Calculated properties

AgCu2Sn2 intermetallic [C2/m, monoclinic], (100) surface plane, thickness t = 3.9 Å by DFT-PBEsol (remark: doubtful) → average DOS within approximately ±0.2 eV of the Fermi level 0.433 states/eV per atom
AlSb [I-4m2] by DFT-PBE → average DOS within approximately ±0.2 eV of the Fermi level 0.387 states/eV per atom, avg. Fermi velocity v_F 11.65 10⁵ m/s
CuAu3 intermetallic [Pm-3m, cubic], (111) surface plane, thickness t = 6.9 Å by DFT-PBE (remark: doubtful) → average DOS within approximately ±0.2 eV of the Fermi level 0.416 states/eV per atom
cubic columbium carbide(001) slab, thickness t = 11.2 Å by DFT-PBEsol → average DOS within approximately ±0.2 eV of the Fermi level 0.376 states/eV per atom
rutile MoO2 [P42/mnm] by DFT (LDA) → average DOS within approximately ±0.2 eV of the Fermi level 0.850 states/eV per atom, degree of spin polarisation around E_F 27.99 %, max. atomic spin moment m_s 1.245 Bohr magnetons
IrPd3 [P-3m1] by rVV10 → average DOS within approximately ±0.2 eV of the Fermi level 1.632 states/eV per atom, avg. Fermi velocity v_F 2.524 10⁵ m/s
NbAlN2 (niobium aluminum nitride) [P-3m1, trigonal], (11-20) surface plane, thickness t = 5.8 Å by DFT (LDA) → average DOS within approximately ±0.2 eV of the Fermi level 0.287 states/eV per atom
IrAgSi2 (iridium silver silicide) [Pmn2_1, orthorhombic], (100) surface plane, thickness t = 7.1 Å by rev-vdW-DF2 → average DOS within approximately ±0.2 eV of the Fermi level 0.258 states/eV per atom
ScIn3C3 (scandium indium carbide) [P-6m2, hexagonal], (11-20) surface plane, thickness t = 9.5 Å by DFT-r2SCAN → average DOS within approximately ±0.2 eV of the Fermi level 0.372 states/eV per atom
CuZr2 intermetallic, (001)-oriented film, film thickness ~11 Å by DFT-PBEsol → average DOS within approximately ±0.2 eV of the Fermi level 1.603 states/eV per atom
AsOTa(010) slab [P2_1/c, monoclinic], thickness t = 11.3 Å by DFT-r2SCAN → average DOS within approximately ±0.2 eV of the Fermi level 0.232 states/eV per atom
Si3GeSn2 [Imm2] by DFT (LDA) → average DOS within approximately ±0.2 eV of the Fermi level 0.066 states/eV per atom
GaAl2 intermetallic [C2/c, monoclinic] by PBE+D4 → average DOS within approximately ±0.2 eV of the Fermi level 0.382 states/eV per atom
Hf2PtCu intermetallic [P4/mmm, tetragonal], (110) surface plane, thickness t = 7.0 Å by DFT-r2SCAN → average DOS within approximately ±0.2 eV of the Fermi level 0.890 states/eV per atom
β-MgPd3 [Pm-3m] by DFT-PBE → average DOS within approximately ±0.2 eV of the Fermi level 0.982 states/eV per atom, avg. Fermi velocity v_F 3.577 10⁵ m/s
3R-calcium disilicide [R-3m, rhombohedral] by DFT-PBEsol → average DOS within approximately ±0.2 eV of the Fermi level 0.250 states/eV per atom, avg. Fermi velocity v_F 4.077 10⁵ m/s